| compound | case | functional | remark | initial-state shift in Hf 4f core-electron binding energy (ΔCEBE) from its perfect-crystal value, for a single atom 2.7 Å from the defect center [eV] | initial-state shift in Hf 4f core-electron binding energy (ΔCEBE) from its perfect-crystal value, for a single atom 2.9 Å from the defect center [eV] | initial-state shift in Hf 4f core-electron binding energy (ΔCEBE) from its perfect-crystal value, for a single atom 3.8 Å from the defect center [eV] | initial-state shift in Hf 4f core-electron binding energy (ΔCEBE) from its perfect-crystal value, for a single atom 3.9 Å from the defect center [eV] |
|---|---|---|---|---|---|---|---|
| baddeleyite-type hafnium dioxide | complex of a Ca dopant on a Hf site and a C dopant on an O site (Ca_Hf–C_O), defect charge +2, O site with CN = 3, host d(O–Hf) = 2.04–2.14 Å | r2SCAN meta-GGA | such values missed their lab check, which had only other elements | 0.70 | 0.43 | 0.65 | 0.65 |